Computed values

According to DD-RSH-CAM, a P-for-Al substitution (P_Al) in ordered Ga0.875Al0.125As in No. 216 (ordered alloy) has a PL FWHM (300 K, electron capture, initial charge +2) of 0.23 eV.
According to DD-RSH-CAM, Li on Mg's site in MgZnO2 in Pmc21 (an ordered alloy) (remark: this method missed its lab check on levels) has a PL FWHM (300 K, electron capture, initial charge 0) of 0.71 eV.
At the DD-RSH-CAM level, a Sn-for-Zn substitution (Sn_Zn) in ordered Mg0.5Zn0.5Se in No. 115 (ordered alloy) shows a PL FWHM (300 K, electron capture, initial charge +2) of 0.44 eV.
According to DD-RSH-CAM, a Li-for-Al substitution (Li_Al) in ordered In0.5Al0.5P in No. 115 has a PL FWHM (300 K, electron capture, initial charge -1) of 0.31 eV.
At the DD-RSH-CAM level, a vanadium-for-Si substitution in Si2CN4 in No. 41 (remark: this method missed its lab check on levels) shows a PL FWHM (300 K, electron capture, initial charge 0) of 0.86 eV.
At the DD-RSH-CAM level, a Bi-for-Se substitution (Bi_Se) in monoclinic As2Se3 (4e Wyckoff site, 2 As neighbours, mean distance 2.45 Å) (remark: this method missed its lab check on levels) shows a FWHM at 300 K of the luminescence from hole capture by a centre of charge -1 of 0.20 eV.
At the hybrid DFT (HSE06) level, a vanadium-for-Y substitution in YAl3N4 in No. 8 (ordered alloy) (remark: this method missed its lab check on levels) shows a PL FWHM (300 K, electron capture, initial charge +2) of 0.65 eV.
At the hybrid DFT (HSE06) level, a W-for-Al substitution (W_Al) in ordered In0.25Al0.75As in No. 215 (ordered alloy) shows a FWHM at 300 K of the luminescence from hole capture by a centre of charge 0 of 0.24 eV.